Simulation summary

r²SCAN gives MnPdZn2 [Fm-3m, no. 225] a density of states at the Fermi energy of 0.32 per eV per atom. r²SCAN predicts that Ru2PtGa4 [I4/mmm, no. 139] has a density of states at the Fermi energy of 0.43 per eV per atom. r²SCAN gives antiperovskite Sm3TlC a density of states at the Fermi energy of 0.18 per eV per atom. r²SCAN predicts that MgHfZr2 [R3m, no. 160] has a density of states at the Fermi energy of 1.12 per eV per atom.